First-principles data

compound  symmetry  system  method  remark  result  measured
CrAu3  Pm-3m  -  HSE06 hybrid DFT  not the ground state  D(E) averaged from about 0.4 eV below to about 0.4 eV above EF 0.321 states/eV per atom; max. atomic spin moment ms 4.241 Bohr magnetons  -
orthorhombic InAl2As3  Pmn21  -  PBEsol0  -  computed electronic band gap 2.2 eV  -
tetragonal Pd3Hg  I4/mmm  -  r²SCAN+SOC  -  volume 16 Å3/atom  -
Mg2Zn3S3Se2  R3m  on the lattice of Cd2Zn3S3Se2  r2SCAN meta-GGA  -  mean nearest-neighbour distance 2.432 Å; average of the 4 shortest interatomic distances from the Mg site 2.513 Å  -
rhombohedral ordered Mg0.4Cd0.6S  R3m  (0001) in-plane biaxial strain of +0.75%  GGA-PBEsol  -  computed electronic band gap 1.6 eV  -
trigonal LaSc2NO2  P-3m1  -  HSE06 hybrid DFT  -  D(E) averaged from about 0.2 eV below to about 0.2 eV above EF 0.129 states/eV per atom; Hill-averaged shear modulus GH 128.2 GPa; VRH Young's modulus 307.4 GPa; C11 357.1 GPa; C12 76.23 GPa; C13 91.49 GPa  -
trigonal Na2InScS4  P-3m1  -  vdW-DF-cx  -  volume 21 Å3/atom  -
tetragonal Y3Au2In  P4/mmm  -  PET-OMat-S (machine-learned potential)  -  Hill-averaged shear modulus GH 30.76 GPa; VRH Young's modulus 80.63 GPa; C11 104.1 GPa; C12 58.17 GPa; C13 52.56 GPa; C33 103.7 GPa  -
rhombohedral PdHgF6  R-3  -  B3LYP+SOC  -  computed electronic band gap 3.8 eV  -
monoclinic V3S2Se3Te  Cm  -  optPBE-vdW  -  D(E) averaged from about 0.4 eV below to about 0.4 eV above EF 0.509 states/eV per atom; spin polarization near the Fermi level -29.84 %; max. atomic spin moment ms 0.827 Bohr magnetons  -
cubic VCoSi  F-43m  -  r2SCAN meta-GGA  doubtful  hole eff. mass (directional harmonic avg.) 0.727 m_0  -
cubic Al4N3P  P-43m  (001) in-plane biaxial strain of +0.75%  GGA-PBEsol  without LO-TO splitting  maximum zone-center phonon frequency (no LO-TO splitting) 576 cm^-1  -
BaBi2O4  R-3m  -  optB88-vdW  without LO-TO splitting  maximum zone-center phonon frequency (no LO-TO splitting) 634 cm^-1  -
MgIn2Se4  Fd-3m  -  GW (G₀W₀@r²SCAN)  -  computed direct band gap 1.961 eV  -
normal spinel magnesium orthotitanate  -  -  SCAN+rVV10  -  E_f -3.3 eV per atom  formation enthalpy -2164 kJ/mol, or -3.2041 eV/atom (298 K)
Cu2Al  C2/m  on the lattice of Ag2Al  GGA-PBEsol  -  lowest optical phonon frequency at Γ (imaginary shown as negative) 50.06 cm^-1  -